Computed values

DFT-r2SCAN predicts that intermetallic VZnSn4 (No. 124) has a main component V_zz of the EFG tensor at V of -4.59 ×10²¹ V/m², a V-site field-gradient asymmetry parameter of 0.00, an absolute value of eQV_zz/h at the vanadium nucleus of 5.77 MHz, a V NQR frequency ν_NQR (highest line) of 1.24 MHz, a main component V_zz of the EFG tensor at Zn of -0.42 ×10²¹ V/m² and a Zn-site field-gradient asymmetry parameter of 0.00.

DFT-r2SCAN gives intermetallic Ca3Mg2Ag6 (No. 229) an E_f of -0.23 eV/atom.

r²SCAN+U predicts that Cu2MgMn3O8 (P4332) has an E_f of -1.81 eV/atom.

r²SCAN+U predicts that barium gallium tungsten oxide (Ba2GaWO6) (No. 166) has a mean atoms-in-molecules (AIM) basin volume for Ba of 21.9 Å3, a mean atoms-in-molecules (AIM) basin volume for Ga of 7.1 Å3, a mean atoms-in-molecules (AIM) basin volume for W of 9.4 Å3 and a mean atoms-in-molecules (AIM) basin volume for O of 12.8 Å3.

DFT-r2SCAN gives lithium iron phosphide (LiFeP) (No. 129) an elastic stiffness C11 of 123 GPa, an elastic stiffness C12 of 10.6 GPa, an elastic stiffness C13 of 24.2 GPa, an elastic stiffness C33 of 103 GPa, an elastic stiffness C44 of 33.0 GPa and an elastic stiffness C66 of 67.6 GPa.

DFT-r2SCAN gives intermetallic Y2AlSn (No. 11) a reflectivity (450 nm) of 40 %, a reflectivity (550 nm) of 43 %, a reflectivity (633 nm) of 42 % and a reflectivity (650 nm) of 42 %.

DFT-r2SCAN predicts that strontium scandium tin oxide (Sr2ScSnO6) (No. 225) has an imaginary part of the dielectric constant due to interband transitions at 0.5 eV of 7.4, an imaginary part of the dielectric constant due to interband transitions at 0.75 eV of 1.3, an imaginary part of the dielectric constant due to interband transitions at 1 eV of 0.47, an imaginary part of the dielectric constant due to interband transitions at 1.25 eV of 0.50, an imaginary part of the dielectric constant due to interband transitions at 1.5 eV of 0.54 and an imaginary part of the dielectric constant due to interband transitions at 2 eV of 0.06.

r²SCAN+rVV10 gives GaSbS3 (No. 62) a volume per atom of 22.7 Å^3/atom.

DFT-r2SCAN gives intermetallic ErTl (No. 221) an Er 5d PDOS at E_F (states/eV/Er atom) of 1.04, a Tl 6s PDOS at E_F (states/eV/Tl atom) of 0.059 and a Tl 6p PDOS at E_F (states/eV/Tl atom) of 0.28.

DFT-r2SCAN predicts that intermetallic Mn2Fe3Zn (No. 123) has a Mn 3d PDOS at E_F (states/eV/Mn atom) of 0.31, a Fe 3d PDOS at E_F (states/eV/Fe atom) of 0.50 and a Zn 3d PDOS at E_F (states/eV/Zn atom) of 0.008.

r²SCAN+U predicts that titanium fluoride (TiF3) (No. 65) has a net magnetization of 0.00 μB/atom.

r²SCAN+rVV10 gives C12H8Br2CuN4Se2 (P-1) a shortest C–H bond length of 1.08 angstrom, a shortest C–N bond length of 1.33 angstrom, a shortest N–Se bond length of 1.77 angstrom, a shortest Cu–N bond length of 1.97 angstrom and a shortest Cu–Br bond length of 2.42 angstrom.

DFT-r2SCAN predicts that iridium copper boride (IrCuB) (No. 43) (remark: metallic, and in good metals electrons carry most of the heat) has a bulk/shear modulus ratio of 2.81, a longitudinal elastic wave velocity (v_l) of 4.86 km/s, a shear sound velocity of 2.39 km/s, a Debye-averaged speed of sound of 2.68 km/s, a Debye temp. of 351 K and a minimum lattice thermal conductivity κ_min of 1.0 W/(m·K).

r²SCAN+rVV10 predicts that SnCs2As2Se9 (No. 4) has an average partial charge on cesium by Bader partitioning of 0.81 e, an average partial charge on tin by Bader partitioning of 1.31 e, an average partial charge on arsenic by Bader partitioning of 0.49 e and an average partial charge on selenium by Bader partitioning of -0.43 e.

r²SCAN+rVV10 shifted to the HSE06 gap predicts that cesium gallium antimonide (Cs2GaSb2) (No. 62) has an a-axis refractive index at 589 nm of 3.10, a n_b(589 nm) of 2.59 and an index of refraction for c-polarized light (589 nm) of 3.53.

DFT-r2SCAN gives intermetallic HfTiCu2 (No. 59) a density of states at the Fermi level of 0.54 per eV per atom.

DFT-r2SCAN gives intermetallic LaYZnIn (No. 216) an average partial charge on lanthanum by Bader partitioning of 1.17 e, an average partial charge on yttrium by Bader partitioning of 1.47 e, an average partial charge on zinc by Bader partitioning of -1.03 e and an average partial charge on indium by Bader partitioning of -1.60 e.

DFT-r2SCAN gives yttrium iron germanide (YFe6Ge6) (No. 191) a theoretical E_gap of 0.00 eV.

DFT-r2SCAN gives intermetallic Y2NiGa8 (No. 123) a mean atoms-in-molecules (AIM) basin volume for Y of 14.9 Å3, a mean atoms-in-molecules (AIM) basin volume for Ni of 14.2 Å3 and a mean atoms-in-molecules (AIM) basin volume for Ga of 19.0 Å3.

r²SCAN+rVV10 predicts that C3H9Cl2CuNO2 (No. 14) has an average partial charge on nitrogen by Bader partitioning of -1.31 e, an average partial charge on hydrogen by Bader partitioning of 0.20 e, an average partial charge on copper by Bader partitioning of 1.13 e, an average partial charge on carbon by Bader partitioning of 0.70 e, an average partial charge on oxygen by Bader partitioning of -1.20 e and an average partial charge on chlorine by Bader partitioning of -0.64 e.

DFT-r2SCAN gives UAsTe (No. 139) a mean atoms-in-molecules (AIM) basin volume for U of 21.2 Å3, a mean atoms-in-molecules (AIM) basin volume for As of 23.4 Å3 and a mean atoms-in-molecules (AIM) basin volume for Te of 33.5 Å3.

DFT-r2SCAN gives intermetallic IrZn8 (No. 139) an unscreened Drude plasma frequency ħω_p of 7.32 eV, a lowest bare plasma energy over all polarisations of 7.20 eV, a lowest plasmon excitation energy of 13.86 eV, a plasmonic figure of merit −ε′/ε″ at 633 nm of 0.86, a solar absorptance at zero transmittance of 28 % and a luminous transmittance of a 10 nm thick film of 24 %.

r²SCAN+rVV10 gives hexagonal BaZrSe3 (P63/mmc) a reflectivity (450 nm) of 30 %, a reflectivity (550 nm) of 32 %, a reflectivity (633 nm) of 28 % and a reflectivity (650 nm) of 28 %.

DFT-r2SCAN gives intermetallic Mo2CoPt8 (No. 12) a theoretical band gap with SOC of 0.00 eV.

r²SCAN+rVV10 gives CHKN4O (No. 14) an electron DOS effective mass of 5.2 m0, a conduction band effective density of states N_c at 300 K of 2.9e+20 per cm³, a ΔE to next CB of 0.00 eV, a hole eff. mass of 4.9 m0, an effective hole mass for density of states calculations of 6.2 m0 and a 300 K effective density of valence-band states N_V of 3.9e+20 per cm³.

DFT-r2SCAN predicts that platinum silver phosphide (Pt5AgP) (No. 123) has an elastic stiffness C11 of 283 GPa, an elastic stiffness C12 of 225 GPa, an elastic stiffness C13 of 170 GPa, an elastic stiffness C33 of 301 GPa, an elastic stiffness C44 of 48.3 GPa and an elastic stiffness C66 of 119 GPa.

DFT-r2SCAN predicts that titanium tin antimonide (Ti10Sn6Sb) (No. 162) has a 3d orbital population per Ti atom (occupied states) of 3.0, a mean energy of the filled titanium 3d states measured from the Fermi level of -1.37 eV, a 5s orbital population per Sn atom (occupied states) of 1.4, a mean energy of the filled tin 5s states measured from the Fermi level of -7.94 eV, a 5p orbital population per Sn atom (occupied states) of 3.1 and a mean energy of the filled tin 5p states measured from the Fermi level of -2.89 eV.

r²SCAN+U+rVV10 predicts that MnHg3S2F6 (No. 164) has an average spin moment per Mn atom including induced moments of 3 μ_B.

DFT-r2SCAN gives intermetallic Au2In2Ga (No. 11) an imaginary part of the dielectric constant due to interband transitions at 0.5 eV of 127, an imaginary part of the dielectric constant due to interband transitions at 0.75 eV of 58, an imaginary part of the dielectric constant due to interband transitions at 1 eV of 31, an imaginary part of the dielectric constant due to interband transitions at 1.25 eV of 24, an imaginary part of the dielectric constant due to interband transitions at 1.5 eV of 22 and an imaginary part of the dielectric constant due to interband transitions at 2 eV of 19.

DFT-r2SCAN predicts that VCo2Ni (R-3m) has an absolute value of eQV_zz/h at the nickel nucleus of 7.38 MHz and a Ni NQR frequency ν_NQR (highest line) of 3.70 MHz.

r²SCAN+rVV10 gives Ra2H2S (No. 164) a hull distance of 28 meV per atom, an atomization energy per atom of 3.44 eV/atom, a D_calc of 5.75 g/cc and a formation enthalpy with spin-orbit coupling of -1.224 eV/atom.

r²SCAN+rVV10 predicts that potassium actinium plutonium telluride (K4Ac3PuTe8) (No. 166) has an average partial charge on potassium by Bader partitioning of 0.80 e, an average partial charge on actinium by Bader partitioning of 1.92 e, an average partial charge on plutonium by Bader partitioning of 1.66 e and an average partial charge on tellurium by Bader partitioning of -1.33 e.